DFT results

an optimally tuned hybrid (PBE-based, with a spin-orbit correction) predicts that zircon-type HfSiO4 has a calculated excess of the least direct gap over the band gap, by the optimally tuned hybrid of 0.40 eV.
r2SCAN+rVV10 predicts that trigonal BiSeBr [No. 156] has an energy of formation of -0.6 eV/atom.
r²SCAN gives monoclinic iron vanadium selenide FeV2Se4 [No. 8] a volume of 19 Å³/atom.
r2SCAN+rVV10 gives YBiO2Cl2 [P4mm] a volume of 17 Å³/atom.
r²SCAN gives monoclinic V2O2(CO3) [No. 15] a volume of 10 Å³/atom.
As measured, WTe2 (orthorhombic, Pmn21) has a density of 9.49 g/cm³. r2SCAN+rVV10 predicts that rhombohedral tungsten telluride WTe2 [No. 160] has a density of 9.38 g/cm³, an energy above competing phases of 36 meV/atom and a cohesive energy of 4.55 eV/atom.
r2SCAN+U with independent particles and HSE06's gap predicts that rhombohedral sodium lithium molybdenum fluoride NaLi2MoF6 [No. 146] (gap: HSE06, wavelength: 589, thickness: 500) has an electronic permittivity by independent particles of 2.23.
r2SCAN+rVV10 predicts that Li3WO3F3 [I-4m2] has a volume of 10 Å³/atom.